First-principles data

With MACE-MPA-0 (machine-learned potential), we obtain for Hf substituting for Zr in Zr4RhGe (I422) (1 in 16) a substitution energy E_sub of 0.1 eV.

With r2SCAN, we obtain for In substituting for Ag (4-fold site) in Ba2Ag3GaSn4 (P-4m2) (1 in 12) a substitution energy E_sub of -0.4 eV.

With r2SCAN, we obtain for a Ca-on-Ti substitution (Ca_Ti) in karrooite (Ti2MgO5) (1 out of 12) a substitution energy E_sub of 6.6 eV.

With r2SCAN, we obtain for a Mn-on-Rh substitution (Mn_Rh) in RhAgCaH6 (F-43m) (1 out of 4) (remark: doubtful: the run may have ended in a false, metastable or unconverged electronic or spin state) a substitution energy E_sub of 2.4 eV.